| Crystal | Space group | Method | Result |
|---|---|---|---|
| Ga3Ru2Ca | P6/mmm | r²SCAN | Fermi-level DOS projected onto Ca 3d orbitals (per eV per Ca atom) 0.25; Fermi-level DOS projected onto Ru 4d orbitals (per eV per Ru atom) 0.76; Fermi-level DOS projected onto Ga 4s orbitals (per eV per Ga atom) 0.026; Fermi-level DOS projected onto Ga 4p orbitals (per eV per Ga atom) 0.24 |
| AuCu2Y2 | P4/mbm | r²SCAN | intensity reflection coefficient at 450 nm 35 %; intensity reflection coefficient at 550 nm 55 %; intensity reflection coefficient at 633 nm 64 %; intensity reflection coefficient at 650 nm 64 % |
| La6Al2SiSe14 | P3 | r²SCAN+rVV10 | electric field gradient V_zz at Si -0.41 ×10²¹ V/m²; electric field gradient asymmetry η at the silicon nucleus 0.00 |
| Ga3Pt4Sc2 | C2/m | r²SCAN | volume-normalised absorption cross-section of a small spherical particle in water over 400–700 nm 17 μm²/μm³; volume-normalised absorption cross-section of a small spherical particle in water over 700–1350 nm 4.1 μm²/μm³ |
| TmGdH2Cl4 | P-6m2 | r²SCAN+rVV10 | ΔH_f -2.1 eV/atom |
| LaNbPt2Sn2 | Pmn21 | r²SCAN | hole effective mass along c 0.45 mₑ; effective hole mass parallel to a 0.85 mₑ; hole effective mass along b 2.0 mₑ |
| Zn4CuSc | Pmma | r²SCAN | bare plasma frequency ω_pl 4.67 eV; RMS Fermi velocity 5.27 ×10⁵ m/s; bulk resistivity × electron mean free path 13.1 ×10⁻¹⁶ Ω m²; lowest free-carrier plasma energy 3.64 eV; maximum Drude plasma frequency 5.40 eV; ρλ along the most favorable axis 10.6 ×10⁻¹⁶ Ω m² |
| PdIrBa2Ge | P4/nmm | r²SCAN | magnitude of e²qQ/h at the Ge site 8.05 MHz; highest nuclear quadrupole resonance frequency of germanium 1.34 MHz |
| PdHg2Rb2Cl8 | C2/m | r²SCAN+rVV10 | ΔH_f -1.3 eV/atom |
| Pd9Mg2Y | R-3m | r²SCAN | mean atoms-in-molecules (AIM) basin volume for Y 15.7 Å³; mean atoms-in-molecules (AIM) basin volume for Mg 6.7 Å³; mean atoms-in-molecules (AIM) basin volume for Pd 19.8 Å³ |
| NaSmCl4 | P-1 | r²SCAN+rVV10 shifted to the HSE06 gap | n (λ = 589 nm, E at 23° to b) 1.78; n(589 nm) at 39° from the a axis 1.80; refractive index n for 589 nm light polarised at 25° to the c axis 1.82 |
| IrGdK2O6 | Fm-3m | r²SCAN | volume-normalised absorption cross-section of a small spherical particle in water over 400–700 nm 31 μm²/μm³; volume-normalised absorption cross-section of a small spherical particle in water over 700–1350 nm 4.7 μm²/μm³ |
| NaNb6O15F | Amm2 | r²SCAN | electron effective mass along the a axis 0.46 mₑ; electron effective mass along [001] 2.5 mₑ; m_e* along b 3.1 mₑ |
| SnMgLi2S4 | I-4 | r²SCAN shifted to the HSE06 gap | optical absorption edge at 1 μm⁻¹ (direct transitions only) 3.66 eV; calculated absorption threshold measured from the band-gap energy 0.04 eV; optical absorption edge at 10 μm⁻¹ (direct transitions only) 4.04 eV; linear absorption coefficient (direct transitions, 589 nm) 0.00 per μm; ideal solar cell efficiency for a 0.5 μm thick absorber with direct absorption only 0.7 % |
| Ni3Co3Ta2 | Pmmm | r²SCAN | J_s 0.095 T; DOS spin polarization at E_F -92 % |
| ScAsS | Pnma | r²SCAN | electron effective mass along [001] 0.25 mₑ; m_e* along b 0.43 mₑ; electron effective mass along the a axis 0.44 mₑ |